Computed values

Q: What does DFT-PBEsol give for KLiH2Se2 (P-4m2)?
A: The lowest optical phonon frequency at Γ (imaginary shown as negative) is -253.9 1/cm.

Task: estimate the PET-OMat-S (machine-learned potential) result for Cu3Au-type PdCu3 (+2% biaxial strain parallel to (001)).
Answer: lowest optical phonon frequency at Γ (imaginary shown as negative) 129.2 1/cm

Q: What does Tersoff (force field) give for α-quartz SiO2 (P3_121) (+2.25% biaxial strain parallel to (0001))?
A: The lowest optical phonon frequency at Γ (imaginary shown as negative) is 139.8 1/cm.

Q: What does PET-OMat-S (machine-learned potential) give for a sheet of BiSbSeTe2?
A: The lowest optical phonon frequency at Γ (imaginary shown as negative) is 39.23 1/cm.

Task: estimate the r2SCAN+D4 result for orthorhombic SiS2 (under biaxial strain of +2.4% in the (001) plane, other dimensions fixed).
Answer: lowest optical phonon frequency at Γ (imaginary shown as negative) 64.95 1/cm, orientationally averaged electronic relative permittivity ε_r,∞ 3.669 and isotropically averaged refractive index n(λ → ∞) 1.915

Q: What does PET-MAD-S 1.6 (machine-learned potential) give for Te2MoSe9 (Cmmm)?
A: The lowest optical phonon frequency at Γ (imaginary shown as negative) is -289.5 1/cm.

Task: estimate the DFT-PBE result for Na3ZnYSe4 (P-43m).
Answer: lowest optical phonon frequency at Γ (imaginary shown as negative) 18.08 1/cm

Task: estimate the DFT-PBEsol result for TiO2 (Pnma) ([100], [001] shear strain component = +0.75%).
Answer: lowest optical phonon frequency at Γ (imaginary shown as negative) 26.28 1/cm

Q: What does MACE-MPA-0 (machine-learned potential) give for WAlN2 (P3m1)?
A: The lowest optical phonon frequency at Γ (imaginary shown as negative) is 147.0 1/cm.

Task: estimate the DFT-PBE result for Ag5PS4Cl2 (Amm2) (+1.6% biaxial strain parallel to (010)).
Answer: lowest optical phonon frequency at Γ (imaginary shown as negative) 17.22 1/cm, orientationally averaged electronic relative permittivity ε_r,∞ 6.137 and isotropically averaged refractive index n(λ → ∞) 2.477

Task: estimate the MACE-MPA-0 (machine-learned potential) result for Zr2TiN (P6_3/mmc).
Answer: lowest optical phonon frequency at Γ (imaginary shown as negative) 21.69 1/cm

Q: What does DFT-PBE give for cotunnite-type CaH2 (Pnma) (-2.4% biaxial strain in the (010) plane, other dimensions held)?
A: The lowest optical phonon frequency at Γ (imaginary shown as negative) is 126.0 1/cm, the orientationally averaged electronic relative permittivity ε_r,∞ is 4.524 and the isotropically averaged refractive index n(λ → ∞) is 2.127.